When NbPtGe in P2_1/m is calculated with MACE-MPA-0 (machine-learned potential) (remark: without LO-TO splitting), the top zone-centre optical mode is 254 cm⁻¹. When TlHBr2 in I4/mcm is calculated with SevenNet-0 (machine-learned potential) (remark: without LO-TO splitting), the top zone-centre optical mode is 602 cm⁻¹. When LaHfAs2 in R-3m is calculated with GGA-PBEsol (remark: without LO-TO splitting), the top zone-centre optical mode is 207 cm⁻¹. When SrPbSe2 in R-3m is calculated with SevenNet-0 (machine-learned potential) (remark: without LO-TO splitting), the top zone-centre optical mode is 140 cm⁻¹. We ran GGA-PBEsol on InGa3N2As2 in Cm (remark: without LO-TO splitting) and found that its top zone-centre optical mode is 526 cm⁻¹. We ran PET-OMAD-S (machine-learned potential) on ScPdAu4 in C2/m (remark: without LO-TO splitting) and found that its top zone-centre optical mode is 218 cm⁻¹. We ran SevenNet-0 (machine-learned potential) on Zr3PtNi2Zn3 in P-62m (remark: without LO-TO splitting) and found that its top zone-centre optical mode is 193 cm⁻¹. We ran GGA-PBEsol on Sc2AsS in R-3m (remark: without LO-TO splitting) and found that its top zone-centre optical mode is 307 cm⁻¹. We ran MACE-MPA-0 (machine-learned potential) on RhBi4 in P4/nbm (remark: without LO-TO splitting) and found that its top zone-centre optical mode is 117 cm⁻¹. When MgGa12 in Im-3 is calculated with r²SCAN (remark: without LO-TO splitting), the top zone-centre optical mode is 253 cm⁻¹. We ran GGA-PBEsol on Nb5Cr4Al in P4/mmm (remark: without LO-TO splitting) and found that its top zone-centre optical mode is 313 cm⁻¹. When TaCrGe in P-62m is calculated with GGA-PBEsol (remark: without LO-TO splitting), the top zone-centre optical mode is 351 cm⁻¹. When CrRh2 in I4/mmm is calculated with GGA-PBEsol (remark: without LO-TO splitting), the top zone-centre optical mode is 284 cm⁻¹. When BaMnN3 in Cmcm is calculated with MACE-MPA-0 (machine-learned potential) (remark: without LO-TO splitting), the top zone-centre optical mode is 1244 cm⁻¹. We ran GGA-PBEsol on SrCa4Mg in P4/mmm (remark: without LO-TO splitting) and found that its top zone-centre optical mode is 196 cm⁻¹. When Li3AcBi2 in P-3m1 is calculated with GGA-PBEsol (remark: without LO-TO splitting), the top zone-centre optical mode is 342 cm⁻¹.